DFT results

We ran DFT-HSE06 on interstitial H next to interstitial H in monoclinic ZrO2 (space group P21/c) (charge -1, spin 1/2, about C1 symmetry, nucleus: Zr with 7 O at 2.08 to 2.26 Å, 3.24 Å from the atom with the most spin) (remark: hardly checked against measurements for such a metal; this charge is never the stable one; much of the isotropic part may be the PAW potential's error; the isotropic part is numerically unsure by about 3 MHz; the orbital term is left out, and may be large; the isotropic part lacks core polarization) and found that its isotropic ⁹¹Zr hyperfine coupling a is 22.0 MHz.
When Al substituting for Zr (AlZr) in ZrHfO4 (space group Pc) (polar orthorhombic phase, Hf and Zr in alternate (001) planes, charge 0, spin 1/2, about C1 symmetry, nucleus: Zr with 7 O at 2.04 to 2.29 Å, 3.68 Å from the atom with the most spin) is calculated with DFT-HSE06 (remark: a lower, rearranged state exists; the isotropic part is numerically unsure by about 3 MHz; the isotropic part lacks core polarization), the isotropic ⁹¹Zr hyperfine coupling a is 2.35 MHz.